We ran GGA-PBEsol on a lone rhodium adatom at a B step on Rh(111) whose edge has silicon in every second site (remark: the same calculation in r2SCAN+rVV10 missed its lab check on barriers; the added element's arrangement is assumed) and found that its energy barrier for adatom hops across the upper terrace is 0.188 eV, its activation energy for adatom hopping along the foot of the step is 1.041 eV, its downhill hopping barrier across the step, from the upper edge is 0.383 eV, its Ehrlich–Schwöbel barrier via hopping (saddle-point energy at the step minus that on the terrace) is -0.390 eV, its interlayer diffusion barrier by the exchange (push-out) mechanism, from the upper step edge is 0.231 eV and its E_ES (exchange), descent saddle relative to terrace saddle is -0.543 eV.
When an isolated Ni adatom at the A-type step (square microfacet) of Co(0001) is calculated with RPBE (remark: the same calculation in r2SCAN+rVV10 missed its lab check on barriers), the energy barrier for adatom hops across the upper terrace is 0.149 eV, the activation energy for adatom hopping along the foot of the step is 0.439 eV, the downhill hopping barrier across the step, from the upper edge is 0.616 eV, the Ehrlich–Schwöbel barrier via hopping (saddle-point energy at the step minus that on the terrace) is 0.448 eV, the interlayer diffusion barrier by the exchange (push-out) mechanism, from the upper step edge is 0.433 eV and the E_ES (exchange), descent saddle relative to terrace saddle is 0.265 eV.